Q: What does ωB97M-V//ωB97X-D3(BJ) give for the gas-phase EI fragmentation PH2(OH) + e⁻ → [PH(OH)]⁺ + H + 2e⁻ (remark: not checked against measurements)?
A: The thermochemical threshold at 0 K is 11.45 eV.

Q: What does r2SCAN give for grain-boundary Sc in bcc Mo, S3 (112)[1-10] symmetric tilt boundary (substituting on the most compressed Mo site, one solute atom per 0.73 nm²) (remark: this method missed its lab check)?
A: The energy change on moving the solute from a substitutional site in bulk Mo to the segregation site is 0.18 eV.

Task: estimate the scalar-relativistic CCSD(T) result for an isolated neutral V–Os atom pair (lowest electronic state found, head-on collision, by centre-of-mass energy) (remark: not checked against measurements; lacks spin-orbit coupling, which matters here).
Answer: minimum internuclear distance at a collision energy of 1 eV 1.538 angstrom, minimum internuclear distance at a collision energy of 3 eV 1.492 angstrom, minimum internuclear distance at a collision energy of 10 eV 1.390 angstrom, minimum internuclear distance at a collision energy of 30 eV 1.246 angstrom and minimum internuclear distance at a collision energy of 100 eV 1.042 angstrom

Q: What does r2SCAN give for an O atom (bonded to 2 In and 1 Zn; 3.03 Å from the defect) at an O vacancy holding one H (charge +1; as H on metal; the missing O was bonded to 1 In, 1 Ga and 1 Zn; nearest metals In at 1.8 Å, Zn at 2.5 Å, Ga at 2.6 Å, In at 3.2 Å and Zn at 3.4 Å) in amorphous multicomponent oxide with In, Ga and Zn cations in a mole ratio of 1:1:4 (remark: not checked against measurements; a learned potential made the glass; without the cell's charged background, about 0.2 eV higher per unit of positive charge; with the core hole its sign may differ)?
A: The initial-state chemical shift of the O 1s binding energy from its mean in the defect-free film is -0.26 eV and the O 1s binding energy shift without final-state effects, relative to the same atom in the absence of the defect is 0.22 eV.

Q: What does rev-vdW-DF2 give for loss of one O atom from adsorbed HCO to the surface, forming CH* and O*, on Si-terminated CoSi2(111) (remark: this method missed its lab check)?
A: The ETS − EIS, with the adsorbed reactant as initial state is 1.02 eV.

Q: What does transition-state theory on ωB97M-V//PBE0-D3(BJ) give for the gas-phase reaction MoOF3 + H2 → Mo(O)HF2 + HF (remark: not checked against measurements)?
A: The log10(k′/s⁻¹), with k′ the pseudo-first-order rate constant at 100 Pa co-reactant and 200 °C is -6.9, the log10(k′/s⁻¹), with k′ the pseudo-first-order rate constant at 100 Pa co-reactant and 300 °C is -5.1 and the log10(k′/s⁻¹), with k′ the pseudo-first-order rate constant at 100 Pa co-reactant and 400 °C is -3.8.

Q: What does HSE06 give for substitutional N in silicon-I (charge +1)?
A: The diagonal element of the isotropic on-site force-constant matrix of N is 10.3 eV/Å².

Q: What does HSE06 give for La2MgCu2 (P4/mbm) (r2SCAN structure)?
A: The average carrier speed at the Fermi level is 3.92 ×10⁵ m/s.

Q: What does PBE0-D3(BJ)//ωB97X-D3(BJ) give for the gas-phase dissociative electron attachment e⁻ + WCp(CO)(NO) → W(CO)(NO)⁻ + Cp (remark: not checked against measurements; a ground state's spin is unsure)?
A: The thermochemical threshold at 0 K is 3.24 eV.

Q: What does r2SCAN+rVV10 give for a 5-layer stack of MoS2 in AbA BcB AbA BaB CbC stacking (sites lettered from the bottom, anions in capitals)?
A: The Δz between the facing atomic planes of layers 1 and 2 (bottom layer = 1) is 3.099 angstrom, the Δz between the facing atomic planes of layers 2 and 3 (bottom layer = 1) is 3.091 angstrom, the Δz between the facing atomic planes of layers 3 and 4 (bottom layer = 1) is 3.110 angstrom and the Δz between the facing atomic planes of layers 4 and 5 (bottom layer = 1) is 3.099 angstrom.

Q: What does PBEsol give for the band of the O-H stretch of OH bonded to two Al (one mode per cell) at the reacting site after the step O-H* + MoOCl4 → O-MoOCl3* + HCl on (0001)-oriented α-Al2O3 with a hydroxylated surface (15.3 bridging OH sites/nm²) (1.4 nm² cell) (remark: not checked against measurements; the product may have lower forms; rough, from few k-points)?
A: The in-plane infrared intensity Ix + Iy per cell is 6.1 km/mol.

Task: estimate the r2SCAN+rVV10 result for the reaction Si-N + H2S → Si-SH + H-N of one molecule with one Si-N bond in Si3N4 with an amorphous structure (at one 1.81 Å bond picked as typical, with the attacked Si bonded to 4 N, and the leaving N to 3 Si at angles of 114° and 125° to the bond) (remark: a learned potential made the glass).
Answer: computed Eg(Γ) before the molecule arrives 3.24 eV, computed supercell band gap at Γ with the unreacted molecule nearby 3.20 eV and computed Eg (supercell, Γ, product state) 2.86 eV

Q: What does PBEsol ΔSCF on r2SCAN+rVV10 geometries give for a Si atom (in C3H9Si; bonded to 3 C, and to P of the surface) of the adsorbed product of the step SiMe3(NMe2) → SiMe3* + NMe2* on pristine InP(110) (coverage 0.68 per nm²) (remark: not checked against measurements; the product may have lower forms)?
A: The Si 2p3/2 core-level shift relative to Si bonded to N and 3 C in gas-phase SiMe3(NMe2) is -0.74 eV.

Task: estimate the TASK on r2SCAN geometries result for the (11-20) prismatic stacking fault in aluminum nitride (P63mc) (with a shift of 1/2[1-101], repeated every 30 Å) (remark: not checked against measurements; a shift away from the gap comes only from the repetition).
Answer: computed BGN 0.193 eV, VBM shift relative to the perfect crystal -0.002 eV and conduction-band-edge shift with respect to the defect-free crystal, ΔE_CBM -0.195 eV

Q: What does ωB97M(2)//PBE0-D3(BJ) give for the gas-phase reaction TiCp(NMe2)3 + H2O → Ti(NMe2)3(OH) + CpH (remark: not checked against measurements; the barrier from the reactants' complex may be much higher)?
A: The enthalpy of activation at 298 K (one step, relative to separated reactants) is 99.0 kJ/mol.

Q: What does r2SCAN on r2SCAN+rVV10 geometries give for the reaction C=C + H2O → C(OH)-CH of one molecule with one C=C bond in hydrogenated amorphous carbon (a-C:H) with 36% H (modelled as C96H54) (at one 1.33 Å bond picked as typical, with the attacked C bonded to 3 C, and the double bond's other C to 3 C at angles of 108° and 125° to the bond) (remark: not checked against measurements; the glass is a bond-switching model)?
A: The encounter complex energy relative to the infinitely separated molecule and glass is 0.04 eV.